Calculations on TiMnTe4 (space group P-3m1) with PBEsol+SOC yield a net spin moment of 0.47 Bohr magnetons per atom. With r2SCAN, we obtain for CoAu2AgIn (space group P3m1) a net spin moment of 0.39 Bohr magnetons per atom. Calculations on GaAu2Mn (space group Fm-3m) with OFR2 yield a net spin moment of 1.01 Bohr magnetons per atom. Calculations on Cd2ZnFe9 (space group Cmmm) with r2SCAN yield a net spin moment of 1.99 Bohr magnetons per atom. Calculations on tetragonal molybdenum dioxide (+3.6% shear strain between [110] and [001]) with HSE06 yield a net spin moment of 0.67 Bohr magnetons per atom. Calculations on Fe3TiZr2 (space group R-3m) with LDA (remark: doubtful: the result may owe much to the strain of another method's geometry) yield a net spin moment of 0.49 Bohr magnetons per atom. Calculations on ScFeF6 (space group R-3) with PBEsol+SOC yield a net spin moment of 0.62 Bohr magnetons per atom. Calculations on Al4Fe5Si (space group P4/mmm) (+1.5% biaxial strain in the (110) plane) with TM yield a net spin moment of 0.26 Bohr magnetons per atom. With r2SCAN+rVV10, we obtain for Ir2NiCo9 (space group P-62m) a net spin moment of 1.48 Bohr magnetons per atom. Calculations on V2CO (space group P4/mmm) with PBEsol (remark: not the ground state) yield a net spin moment of 0.09 Bohr magnetons per atom. With PBEsol+SOC, we obtain for MoTeS4 (space group P2/m) (+1% biaxial strain in the (100) plane) a net spin moment of 0.00 Bohr magnetons per atom. Calculations on Ti4SiGe3 (space group Cm) (on the lattice of Sn4SiGe3) with r2SCAN yield a net spin moment of 0.37 Bohr magnetons per atom. Calculations on NiCu (space group Pm-3m) with WC yield a net spin moment of 0.00 Bohr magnetons per atom. With B3LYP, we obtain for VMoTe4 (space group P-6m2) (-3% uniaxial strain along [1-100]) a net spin moment of 0.17 Bohr magnetons per atom. Calculations on Al2InFe3 (space group P4/mmm) with PBEsol yield a net spin moment of 0.69 Bohr magnetons per atom. Calculations on GaNiCoZr (space group Imm2) with TM yield a net spin moment of 0.46 Bohr magnetons per atom.